Compound	Space group	Theory	Mean formation energy of a set of vacancies (RPA-corrected) [eV]
tetragonal Au2Nb	I4/mmm	r2SCAN with the RPA's correction	1.87
tetragonal Co2YSi2	I4/mmm	r2SCAN with the RPA's correction	2.38
hexagonal PtBa	P63/mmc	r2SCAN with the RPA's correction	1.57
AuCu3-type Pt3Tm	-	r2SCAN with the RPA's correction	1.96